Computed values

formula  symmetry  system  method  density of electronic states g(E) within roughly 0.2 eV on either side of the Fermi level [states/eV per atom]
VCoGe  Pnma  (100) surface, 14.9 Å film  HSE12s  0.335
(1 0 0)-oriented ScY2Ge2 surface  P4/mbm, #127  14.5 Å film  LDA  0.868